Q: What does DFT (r2SCAN) give for lautite (CuAsS)?
A: The density is 4.91 g/cm³, the energy above competing phases is -13 meV/atom and the cohesive energy is 3.47 eV/atom.
Experimentally, CuAsS (lautite, Pna21) has a density of 4.9 g/cm³ (measured).

Task: estimate the DFT (r2SCAN) result for Ti3Ge2 (space group P4/mbm) (NSP calculation).
Answer: density 6.00 g/cm³, cohesive energy 5.06 eV/atom and states at Fermi level 0.774 per eV per atom

Task: estimate the r2SCAN+rVV10 result for NaAgSb2 (space group P2_1/m).
Answer: density 5.96 g/cm³, energy above competing phases 60 meV/atom, cohesive energy 2.62 eV/atom and states at Fermi level 0.25 per eV per atom

Q: What does r2SCANh give for Be15InSi16As32 (space group I-4)?
A: The density is 4.21 g/cm³ and the energy above competing phases is 27 meV/atom.

Task: estimate the DFT-PBEsol result for Sc2Mg (space group Cmcm).
Answer: density 2.75 g/cm³, energy above competing phases -6 meV/atom and states at Fermi level 1.39 per eV per atom

Q: What does DFT (r2SCAN) give for Ti3Co2Ga3 (space group P-62m)?
A: The density is 6.87 g/cm³, the energy above competing phases is 42 meV/atom, the cohesive energy is 4.48 eV/atom and the states at Fermi level is 0.44 per eV per atom.

Q: What does DFT (r2SCAN) give for MgPd8Sb2 (space group P4/mmm)?
A: The density is 10.07 g/cm³, the energy above competing phases is 173 meV/atom, the cohesive energy is 3.91 eV/atom and the states at Fermi level is 0.31 per eV per atom.

Task: estimate the DFT (r2SCAN) result for Zr2Co2Zn (space group Immm).
Answer: density 7.67 g/cm³, energy above competing phases 40 meV/atom, cohesive energy 4.74 eV/atom and states at Fermi level 0.58 per eV per atom

Task: estimate the DFT (r2SCAN) result for HoGaO3 (space group Pnma).
Answer: density 8.66 g/cm³ and energy above competing phases 27 meV/atom

Q: What does DFT (r2SCAN) give for Pd3Cu (space group I4/mmm)?
A: The density is 11.22 g/cm³, the energy above competing phases is 6 meV/atom, the cohesive energy is 4.10 eV/atom and the states at Fermi level is 1.06 per eV per atom.

Q: What does r2SCAN+U give for MnSiF6 (space group R-3)?
A: The density is 3.43 g/cm³ and the energy above competing phases is -54 meV/atom.

Task: estimate the optB86b-vdW result for TiS3 (space group P21/m).
Answer: density 3.25 g/cm³ and energy above competing phases -42 meV/atom
In experiments on it, the density is 3.22 g/cm³ (pycnometry).

Q: What does DFT (r2SCAN) give for CaGeO3 (space group I4_1/a)?
A: The density is 4.41 g/cm³, the energy above competing phases is -9 meV/atom and the cohesive energy is 5.43 eV/atom.
In the lab, CaGeO3 (I41/a) shows a density of 4.44 g/cm³ (garnet).

Q: What does DFT (r2SCAN) give for ZrTiZnN (space group Cmcm)?
A: The density is 6.50 g/cm³, the energy above competing phases is -18 meV/atom, the cohesive energy is 5.36 eV/atom and the states at Fermi level is 0.51 per eV per atom.

Q: What does DFT (r2SCAN) give for ZrMoN2 (space group P63/mmc)?
A: The density is 8.19 g/cm³, the energy above competing phases is 343 meV/atom, the cohesive energy is 6.16 eV/atom and the states at Fermi level is 0.26 per eV per atom.

Q: What does r2SCAN+U+rVV10 give for CuMg9O10 (space group C2/m)?
A: The density is 3.97 g/cm³ and the energy above competing phases is 20 meV/atom.